Computed values

With r2SCAN+rVV10, we obtain for a (110)-oriented tetragonal MnSn4Te5 surface (space group #79) (13.8 Å thick film) (remark: not the ground state) a conduction band minimum below the vacuum level of 3.85 eV.
With PBEsol, we obtain for a (100)-oriented tetragonal Ag2CdS4Si surface (space group #121) (8.3 Å thick film) a conduction band minimum below the vacuum level of 5.38 eV.
With TM, we obtain for a (10-10)-oriented beta-trigermanium tetranitride surface (space group #176) (13.9 Å thick film) a conduction band minimum below the vacuum level of 5.31 eV.
Calculations on the (101) face of tetragonal Rb2TeBr6 (rubidium hexabromotellurate(IV)) (space group #87) (12.4 Å thick film) with HSEsol yield a conduction band minimum below the vacuum level of 3.70 eV.
With rVV10, we obtain for an ultrathin sheet of monoclinic ordered SnMoS2.5Se1.5 (space group #8) (1L) (remark: doubtful) a conduction band minimum below the vacuum level of 5.19 eV.
With r2SCAN, we obtain for the (100) surface of Ag2HgSI2 (space group Cmc21) (13.6 Å film) a conduction band minimum below the vacuum level of 4.26 eV.
Calculations on an ultrathin sheet of trigonal CdI6Pb2 (space group #162) (1L) with rev-vdW-DF2 yield a conduction band minimum below the vacuum level of 4.01 eV.
With PBEsol, we obtain for the (010) surface of Rb2CaZn2S4 (space group C2/m) (4.0 Å film) a conduction band minimum below the vacuum level of 1.87 eV.
Calculations on the (001) face of orthorhombic CaO2 (calcium dioxide) (space group #71) (9.1 Å thick film) with HSE06 yield a conduction band minimum below the vacuum level of 0.79 eV.
With PBEsol, we obtain for the (10-10) surface of AgAlO2 (space group P63/mmc) (10.0 Å film) a conduction band minimum below the vacuum level of 4.09 eV.
With r2SCAN, we obtain for a (101)-oriented tetragonal Al2BaTe4 surface (space group #125) (5.2 Å thick film) a conduction band minimum below the vacuum level of 2.86 eV.
With r2SCAN, we obtain for the (0001) face of rhombohedral Sc2Te3 (scandium sesquitelluride) (space group #167) (9.9 Å thick film) a conduction band minimum below the vacuum level of 4.71 eV.
Calculations on a (010)-oriented film of O5Sr2Zn3 (film thickness ~8 Å, plane indexed on the ordered lattice, Cd replacing the outermost Zn atoms) with vdW-DF-cx yield a conduction band minimum below the vacuum level of 2.91 eV.
Calculations on the (11-20) surface of Cs4HgP2 (space group R-3m) (9.2 Å film) with HSE06 yield a conduction band minimum below the vacuum level of 1.78 eV.
With LDA, we obtain for the (100) surface of BaBiS2F (space group P4/nmm) (8.4 Å film) a conduction band minimum below the vacuum level of 4.29 eV.
Calculations on a (010)-oriented film of ClCs2HO (~9 Å thick, indexed on the ordered crystal's axes) with r2SCAN yield a conduction band minimum below the vacuum level of 0.81 eV.